HfTi2N (Cmmm, No. 65), (110)-oriented surface; r2SCAN; surface energy 2.54 J/m2